RPBE//r2SCAN+rVV10 gives the reaction Sn* + 4 F* + HBr(g) → Sn vacancy + SnF3Br(g) + HF(g) at a top Sn atom (originally bonded to 6 F) on SnF4(001) (1.65 nm² cell) (remark: r2SCAN+rVV10 missed its lab check on which materials etch) an overall reaction energy per atom removed of 0.88 eV.
DFT (r2SCAN) gives a Zn atom (bonded to 4 O; 3.48 Å from the defect) at an O vacancy with one H 2.8 Å away (charge -1; as H on metal; the missing O was bonded to 2 Ga and 1 Zn; the metals nearest to the vacant site are Ga at 1.5 Å, Zn at 1.9 Å, Ga at 2.1 Å, Zn at 3.3 Å and Ga at 3.4 Å) in amorphous gallium-zinc oxide (1:1 Ga:Zn) (remark: such values missed their lab check; a learned potential made the glass; metals trap two of the electrons) a quadrupole coupling C_Q of ⁶⁷Zn of 24.4 MHz and a field-gradient asymmetry η of 0.48.
hybrid DFT (HSE06) predicts that Sc_La in hexagonal La₂O₃ (charge -1, spin 1/2, about Cs symmetry, nucleus: Sc with 4 O at 2.00 to 2.02 Å, part of the defect, 3.52 Å from the atom with the most spin) (remark: not checked against measurements; the cell is far too small for this state) has a quadrupole coupling eQVzz/h of ⁴⁵Sc of -32.8 MHz and a field-gradient asymmetry η of 0.05.
hybrid DFT (HSE06) predicts that Pd on Li's site in ferroelectric LiTaO3 (space group R3c) (remark: a further charge may be stable) has a highest stable charge of 3 e and a lowest stable charge of -1 e.
HSE06 on r2SCAN geometries predicts that an O atom (bonded to 2 In and 2 Zn; 3.95 Å from the defect) at an O vacancy (charge +2; the missing O was bonded to 5 Zn; nearest metals Zn at 2.0 Å, Zn at 2.1 Å, Zn at 2.1 Å, Zn at 2.5 Å and Zn at 2.5 Å) in amorphous In-Zn oxide (In:Zn = 1:2) (remark: such values missed their lab check; a learned potential made the glass; includes a lasting rearrangement of the glass) has a quadrupole coupling C_Q of ¹⁷O of 1.15 MHz.
RPBE//rev-vdW-DF2 predicts that AlH(CH₃)₂* → AlH(CH₃)* + CH₃* on the (110) face of NiAl, Al/Ni-terminated, with 7.5 CH₃ nm⁻² preadsorbed (0.94 nm² cell) (remark: the barrier may be far too high, as the path may not begin at the reactant's lowest pose; counts from the reactant's rearranged layer; the top may be too high, as its layer is in a higher form than the reactant's) has an energy of the transition state relative to the gas-phase reactant of 1.16 eV and an energy of the transition state less that on the clean surface, both relative to the gas of 1.70 eV.
DFT (r2SCAN) predicts that O trapped at a vacancy of C in Ti3SiC2 (space group P63/mmc) (O next to 6 Ti) has a shortest O-Ti distance of 2.11 Å and a distance of O from the nearest ideal C site (a vacated one) of 0.02 Å.
DFT (PBEsol) predicts that diffusion of Zn along the (202̄1)[12̄10] symmetric tilt GB in hcp Ru (remark: the same calculation in r2SCAN missed its lab check) has an activation energy including any defect formation (along [1-210]) of 3.29 eV, an activation energy including any defect formation (along [10-1-4]) of 4.76 eV, an activation energy in the easiest direction minus the bulk's of -1.70 eV and an activation energy in the easiest direction minus the bulk's, plus the segregation energy of -2.44 eV.